Simulation summary

Calculations on CoNi2Ga3 (P4/mmm, tetragonal) (under an applied pressure of 4 GPa) with HSE06 hybrid DFT yield a N(E) within ~0.2 eV of E_F of 0.237 states/eV per atom.

With HSE06 hybrid DFT, we obtain for ScHfIr2 (P4/mmm, tetragonal) a N(E) within ~0.2 eV of E_F of 0.251 states/eV per atom and a ⟨v_F⟩ of 8.148 10⁵ m/s.